When O6ScTi3 in P1, No. 1 is calculated with r2SCAN+U, the largest atomic moment is 0.66 μB, the magnetisation is 0.00 T and the lead of parallel spins over the best other order is -4 meV per magnetic atom. When BaCo2N3Nb in Pm, No. 6 is calculated with r²SCAN, the largest atomic moment is 1.79 μB, the magnetisation is 0.00 T, the size of the spin polarisation at Fermi level is 0.00 % and the lead of parallel spins over the best other order is -48 meV per magnetic atom. When NiPb3Pr5 in P63/mcm, No. 193 is calculated with r²SCAN (remark: 4f moments left out; the magnetic order is undecided), the largest atomic moment is 0.07 μB, the magnetisation is 0.03 T, the size of the spin polarisation at Fermi level is 31 % and the lead of parallel spins over the best other order is 1 meV per magnetic atom. When AgAlCuFeTe4 in Pmm2, No. 25 is calculated with r2SCAN+rVV10, the largest atomic moment is 3.41 μB, the magnetisation is 0.00 T and the lead of parallel spins over the best other order is -325 meV per magnetic atom. We ran r²SCAN on Al2FeIr4Mn in P4/mmm, No. 123 and found that its largest atomic moment is 3.81 μB, its magnetisation is 0.96 T, its size of the spin polarisation at Fermi level is 97 % and its lead of parallel spins over the best other order is 98.3 meV per magnetic atom. When F7Mn2Mo in C2221, No. 20 is calculated with r2SCAN+U, the largest atomic moment is 4.26 μB, the magnetisation is 0.00 T and the lead of parallel spins over the best other order is -15 meV per magnetic atom. When HfIrO6Rb2 in Fm-3m, No. 225 is calculated with r²SCAN, the largest atomic moment is 0.97 μB, the magnetisation is 0.00 T and the lead of parallel spins over the best other order is -131 meV per magnetic atom. We ran r2SCAN+U+rVV10 on Bi2Fe2O5 in P-3, No. 147 and found that its largest atomic moment is 3.90 μB, its magnetisation is 0.00 T, its size of the spin polarisation at Fermi level is 0.00 % and its lead of parallel spins over the best other order is -142 meV per magnetic atom.